When ZrPt3Se8 in P2/m (-0.8% equibiaxial strain in (001)) is calculated with vdW-DF (remark: doubtful: it relaxed to a cell whose proportions differ from the given one's by over 8%), the strain-induced change in total energy is 1.250 meV per atom and the average of the two in-plane principal stresses (tension taken as positive) is -0.907 GPa.
When Mg2AsI in P3m1 (-0.75% equibiaxial strain in (10-10)) is calculated with DFT-PBE, the atomic volume is 27 Å^3/atom.
When 2H-LiNbS2 (uniaxial [11-20] strain of -2.4%) is calculated with DFT-PBEsol (remark: without LO-TO splitting), the ω_max(Γ) is 474 cm-1.
We ran PBE+D3(BJ) on AsPSeTe2 in R3m (remark: without LO-TO splitting) and found that its ω_max(Γ) is 293 cm-1.